Computed values

With r²SCAN, we obtain for In7NAs6 (space group R3m, no. 160) (in the unit cell of In7NP6) a mean NN distance of 2.469 angstrom and an average distance from the As site to its 4 nearest neighbors of 2.540 angstrom. Calculations on ScMn3Au12 (space group P4/mmm, no. 123) (in the unit cell of ScMn3Pd12) with PBEsol yield a mean NN distance of 2.725 angstrom and an average distance from the Au site to its 12 nearest neighbors of 2.741 angstrom. Calculations on YRhH6 (space group R-3m, no. 166) ([0001] axis strained by -3%, remaining dimensions unchanged) with HSE06 yield a mean NN distance of 1.723 angstrom, a minimum distance from H to its nearest neighbors of 1.624 angstrom and a d_max from H to its first coordination shell of 1.624 angstrom. Calculations on MnRh5Cu2 (space group I4/mmm) (+1.6% biaxial strain in the (100) plane, other dimensions held) with r²SCAN yield a mean NN distance of 2.652 angstrom, a minimum distance from Rh to its nearest neighbors of 2.643 angstrom and a d_max from Rh to its first coordination shell of 2.708 angstrom. With r²SCAN, we obtain for GaSbO4 (space group C2/m) (+0.75% shear strain between [010] and [001]) a mean NN distance of 1.903 angstrom, a minimum distance from Ga to its nearest neighbors of 1.819 angstrom and a d_max from Ga to its first coordination shell of 2.228 angstrom. With HSE06, we obtain for HfTi3O8 (space group P422, no. 89) (in the unit cell of HfZr3O8) a mean NN distance of 1.957 angstrom and an average first-shell bond length around the Ti site of 2.051 angstrom. With r²SCAN, we obtain for BaSrY2O5 (space group P-1) (+1.5% biaxial strain in the (001) plane, other dimensions held) a mean NN distance of 2.339 angstrom, a minimum distance from Y to its nearest neighbors of 2.222 angstrom and a d_max from Y to its first coordination shell of 2.476 angstrom. With r²SCAN, we obtain for Ag2SiO3 (space group P2_12_12_1, no. 19) ([010] axis strained by +1.6%, remaining dimensions unchanged) a mean NN distance of 1.827 angstrom, a minimum distance from Ag to its nearest neighbors of 2.152 angstrom and a d_max from Ag to its first coordination shell of 2.929 angstrom. With r²SCAN, we obtain for TiMo3N4 (space group P2/m, no. 10) (+4.5% biaxial strain parallel to (001), zero out-of-plane strain) a mean NN distance of 2.207 angstrom, a minimum distance from Ti to its nearest neighbors of 2.192 angstrom and a d_max from Ti to its first coordination shell of 2.207 angstrom. Calculations on Hf2TaSe4Te2 (space group C2/m, no. 12) (strained +1.5% in shear between [010] and [001]) with r2SCAN+D3(BJ) yield a mean NN distance of 2.663 angstrom, a minimum distance from Se to its nearest neighbors of 2.620 angstrom and a d_max from Se to its first coordination shell of 2.699 angstrom. With PBEsol, we obtain for HfMo2Sn (space group P2_1/m, no. 11) (in the unit cell of HfNb2Sn) a mean NN distance of 2.815 angstrom and an average distance from the Mo site to its 14 nearest neighbors of 3.063 angstrom. Calculations on AuBiS2 (space group R-3m) (on the lattice of AgBiS2) with r²SCAN yield a mean NN distance of 2.787 angstrom and an average distance from the Au site to its 6 nearest neighbors of 2.760 angstrom. Calculations on TiMnIrPt (space group Pmmm) (on the lattice of TiMnCoPt) with PBEsol yield a mean NN distance of 2.604 angstrom and an average distance from the Ir site to its 12 nearest neighbors of 2.643 angstrom. With PBEsol, we obtain for Ni2Pt (space group P-3m1, no. 164) (in the unit cell of Ir2Pt) a mean NN distance of 2.630 angstrom and an average distance from the Ni site to its 12 nearest neighbors of 2.712 angstrom. Calculations on Ti5N4 (space group R-3m, no. 166) (in the unit cell of Hf5N4) with r²SCAN yield a mean NN distance of 2.168 angstrom and an average first-shell bond length around the Ti site of 2.200 angstrom. With PBEsol, we obtain for LaPtPdIn2 (space group P4/nmm, no. 129) (strained +1.5% in shear between [110] and [001]) a mean NN distance of 2.787 angstrom, a minimum distance from Pt to its nearest neighbors of 2.665 angstrom and a d_max from Pt to its first coordination shell of 2.801 angstrom. Calculations on Cr3Re4 (space group I4/mmm) (+0.75% shear strain between [100] and [001]) with r²SCAN yield a mean NN distance of 2.530 angstrom, a minimum distance from Re to its nearest neighbors of 2.552 angstrom and a d_max from Re to its first coordination shell of 3.188 angstrom. Calculations on Ag2CuAl5 (space group Cmmm, no. 65) (-2.25% biaxial strain parallel to (010), zero out-of-plane strain) with r²SCAN yield a mean NN distance of 2.694 angstrom, a minimum distance from Al to its nearest neighbors of 2.679 angstrom and a d_max from Al to its first coordination shell of 2.849 angstrom. With r²SCAN, we obtain for Ge2C3 (space group C2/m, no. 12) (in the unit cell of Si2C3) a mean NN distance of 1.728 angstrom and an average first-shell bond length around the Ge site of 1.917 angstrom. Calculations on KLaHf2O6 (space group P4/mmm, no. 123) (in the unit cell of KLaTi2O6) with r²SCAN yield a mean NN distance of 2.102 angstrom and an average distance from the Hf site to its 6 nearest neighbors of 1.968 angstrom. With PBEsol, we obtain for an ultrathin sheet of YI3 a mean NN distance of 3.077 angstrom, a thickness between the outermost atoms of 4.689 angstrom, an a-axis length of 4.117 angstrom, a b-axis length of 9.723 angstrom and an average distance from the Y site to its 8 nearest neighbors of 3.157 angstrom. With r²SCAN, we obtain for Mg6SnAl (space group P4/mmm, no. 123) (+1.5% biaxial strain parallel to (100), zero out-of-plane strain) a mean NN distance of 3.096 angstrom, a minimum distance from Mg to its nearest neighbors of 3.081 angstrom and a d_max from Mg to its first coordination shell of 3.208 angstrom. With r2SCAN+D3(BJ), we obtain for Te3As4 (space group R-3m) (+3% uniaxial strain along [0001], other dimensions held) a mean NN distance of 2.769 angstrom, a minimum distance from As to its nearest neighbors of 2.597 angstrom and a d_max from As to its first coordination shell of 2.969 angstrom. Calculations on Ag2Cu2AlInGa2Se4Te4 (space group C2, no. 5) (+2% biaxial strain parallel to (100), zero out-of-plane strain) with r²SCAN yield a mean NN distance of 2.550 angstrom, a minimum distance from Ag to its nearest neighbors of 2.676 angstrom and a d_max from Ag to its first coordination shell of 2.796 angstrom. Calculations on β-MgMoO4 (-2.25% biaxial strain parallel to (001), zero out-of-plane strain) with HSE06 yield a mean NN distance of 1.789 angstrom, a minimum distance from Mg to its nearest neighbors of 1.996 angstrom and a d_max from Mg to its first coordination shell of 2.133 angstrom. Calculations on Ca2GeSe4 (space group Cmmm, no. 65) (in the unit cell of Ca2SnSe4) with r²SCAN yield a mean NN distance of 2.724 angstrom and an average distance from the Ge site to its 6 nearest neighbors of 2.657 angstrom. With HSE06, we obtain for SnPtS4 (space group P-4m2, no. 115) ([001] axis strained by +3%, remaining dimensions unchanged) a mean NN distance of 2.443 angstrom, a minimum distance from Pt to its nearest neighbors of 2.383 angstrom and a d_max from Pt to its first coordination shell of 2.393 angstrom. With PBEsol, we obtain for Mg2ScIn3 (space group Cmmm, no. 65) (in the unit cell of Mg2YIn3) a mean NN distance of 3.159 angstrom and an average distance from the Sc site to its 12 nearest neighbors of 3.192 angstrom. With PBEsol, we obtain for FeCo4In5 (space group P4/mmm, no. 123) ([110] axis strained by +1.6%, remaining dimensions unchanged) a mean NN distance of 2.668 angstrom, a minimum distance from Fe to its nearest neighbors of 2.742 angstrom and a d_max from Fe to its first coordination shell of 3.247 angstrom. With r²SCAN, we obtain for MnP-type WP (space group Pnma) (+1.5% uniaxial strain along [010], other dimensions held) a mean NN distance of 2.462 angstrom, a minimum distance from W to its nearest neighbors of 2.462 angstrom and a d_max from W to its first coordination shell of 2.567 angstrom. With PBEsol, we obtain for CaPtAl2 (space group Cmcm, no. 63) (in the unit cell of BaPtAl2) a mean NN distance of 2.745 angstrom and an average distance from the Ca site to its 15 nearest neighbors of 3.624 angstrom. Calculations on Rh3Ni3Ag2Al8 (space group P4/mmm, no. 123) (in the unit cell of Rh3Ni3Cu2Al8) with r²SCAN yield a mean NN distance of 2.529 angstrom and an average distance from the Ag site to its 8 nearest neighbors of 2.561 angstrom.